Computed values

[MS-PBEl] orthorhombic Al6CoRu5 (Cmmm) (remark: doubtful: it includes the strain energy of another functional's geometry): energy of formation = -0.70 eV per atom
[HSE06] wurtzite BP (P63mc), Sn substituting for B, 2.78% Sn: computed widest gap near the Fermi level = 1.598 eV, computed gap between filled and empty levels = 0.000 eV [measured: undoped BP (adamantine, F-43m): band gap = 2.0 eV (300 K)]
[PET-OMat-S+D3(BJ) (machine-learned potential)] Ga3AlAs4 (P3m1), C substituting for As (site 1 of 4), 1 in 16: substitution energy = 2.33 eV
[r2SCAN+rVV10] monoclinic NiPdCo (C2/m): density of states within about 0.2 eV of the Fermi level = 0.779 states/eV per atom, spin polarisation near the Fermi level = -67.19 %, largest spin moment on one atom = 2.121 μB
[HSE06] monoclinic TaTe2Br2 (C2/m), (110) surface, 11.1 Å slab (remark: doubtful: it includes the strain energy of another functional's geometry): surface energy = -0.06 J/m²
[TM] trigonal Sn3P2Se6 (P-3): volume = 26.5 Å³ per atom
[HSE06] Sr2AsI, (11-20) film, about 9 Å thick (on the ordered crystal's own axes): electron affinity = 2.10 eV
[PBEsol] trigonal Cd5MgSTe5 (P3m1), neutral cadmium-site vacancy (site 2 of 5), 36 atoms per supercell, pure elements as reference: defect formation energy = 2.33 eV
[PBEsol+D3(BJ)] tetragonal AlIn2AsSb2 (I-4m2) (remark: doubtful: the gap is so narrow that the bands may be crossed or inverted): computed smallest direct gap = 0.025 eV
[HSE12] TaFe4Zn (F-43m), neutral Ta vacancy, 24-atom cell: density of states within about 0.4 eV of the Fermi level = 0.395 states/eV per atom, spin polarisation near the Fermi level = -23.94 %, net spin moment of the cell = 40.16 μB, largest spin moment on one atom = 2.977 μB
[r2SCAN-L] trigonal MoNbN (P3m1), tin-for-niobium substitution, 1/9 substitution (remark: doubtful: it includes the strain energy of another functional's geometry): substitution energy = 2.40 eV
[BEEF-vdW] monoclinic NbHf2ScO8 (C2): computed widest gap near the Fermi level = 3.346 eV, computed gap between filled and empty levels = 3.346 eV
[PET-OMat-S (machine-learned potential)] orthorhombic Pd5Co (Cmmm), (100) surface, 5.7 Å slab: surface energy = 1.60 J/m²
[PBEsol] Fe4Pd3Ni (C2/m), (010) surface, 5.4 Å film: net moment = 1.68 μB per atom
[HSE06] rhombohedral BiSnCa2O6 (R3), neutral tin antisite on the calcium site (site 1 of 2), 30 atoms per supercell, pure elements as reference (remark: doubtful: it includes the strain energy of another functional's geometry): defect formation energy = 1.06 eV
[HLE16] triclinic MnRbO2 (P-1) (remark: not the ground state): largest spin moment on one atom = 4.032 μB